DFT results

When the O–Rb pair (neutral atoms, isolated) (most stable electronic state found, E = 0 for the dissociated atoms) is calculated with scalar-relativistic MP2 (remark: not checked against measurements), the interaction energy ΔE_int at 0.15 Å is 9844.8 eV, the interaction energy ΔE_int at 0.2 Å is 5727.3 eV, the interaction energy ΔE_int at 0.25 Å is 3691.3 eV, the interaction energy ΔE_int at 0.3 Å is 2442.3 eV, the interaction energy ΔE_int at 0.35 Å is 1665.2 eV and the interaction energy ΔE_int at 0.4 Å is 1171.3 eV. We ran scalar-relativistic PBE0 on the Al–Sb pair (neutral atoms, isolated) (most stable electronic state found, E = 0 for the dissociated atoms) (remark: not checked against measurements) and found that its interaction energy ΔE_int at 1.2 Å is 47.62 eV, its interaction energy ΔE_int at 1.3 Å is 32.24 eV, its interaction energy ΔE_int at 1.4 Å is 21.82 eV, its interaction energy ΔE_int at 1.5 Å is 14.55 eV, its interaction energy ΔE_int at 1.6 Å is 9.393 eV and its interaction energy ΔE_int at 1.8 Å is 3.173 eV. We ran scalar-relativistic CCSD(T) on an isolated pair of neutral H and Nb atoms (lowest electronic state found, relative to the separate atoms) (remark: not checked against measurements) and found that its interaction energy ΔE_int at 1.2 Å is 1.096 eV, its interaction energy ΔE_int at 1.3 Å is -0.546 eV and its interaction energy ΔE_int at 1.4 Å is -1.608 eV. We ran scalar-relativistic ωB97M-V on the Rb–Ir pair (neutral atoms, isolated) (most stable electronic state found, E = 0 for the dissociated atoms) (remark: not checked against measurements) and found that its interaction energy ΔE_int at 0.8 Å is 608.9 eV, its interaction energy ΔE_int at 0.9 Å is 372.3 eV and its interaction energy ΔE_int at 1 Å is 229.3 eV.